Calculated properties

We ran HSE06-D3(BJ)//r2SCAN+rVV10 with a CCSD(T) cluster correction on the etch step (*NH)Si(CH3)3 + HF(g) + H2O(g) → *NH2 + H2O(g) + SiF(CH3)3(g) (HF breaking the last Si-N back bond, with H2O as the proton's relay) on α-cristobalite SiO₂ cut along the (101) plane and hydroxylated to 4.9 Q³ Si–OH groups per nm² (1.63 nm² supercell) (remark: r2SCAN+rVV10 missed its lab check on barriers) and found that its activation barrier (from the adsorbed state) is 0.75 eV, its transition-state energy (relative to the separated reactants) is -0.57 eV and its reverse barrier (from the adsorbed products) is 0.99 eV.

We ran RPBE//r2SCAN+rVV10 on the reaction Ge-H* + SiH2Cl2 → Ge-Cl* + SiH3Cl (ligand's swap with surface hydrogen) on H-terminated Ge(100)-(2×1) with one H per dimer atom (surface cell area 1.28 nm²) (remark: not checked against measurements) and found that its activation barrier (from the adsorbed state) is 1.44 eV, its transition-state energy (relative to the separated reactants) is 1.69 eV, its reverse barrier (from the adsorbed products) is 1.39 eV and its overall barrier (largest rise from any state to a later one, desorption included) is 1.69 eV.